| Crystal | Space group | Case | Functional | Lowest zone-center optical phonon frequency (negative if imaginary) [cm⁻¹] |
|---|---|---|---|---|
| Cu2SnSb | P-6m2 | - | vdW-DF2 | 58.01 |
| GaIn3P4 | Amm2 | under biaxial strain of +2.25% in the (001) plane, other dimensions fixed | r2SCAN | 58.57 |
| AuNi4RuSi6 | Pmm2 | - | PBEsol | 63.29 |
| Mo3Co3Pt2 | Pmm2 | - | r2SCAN | 66.04 |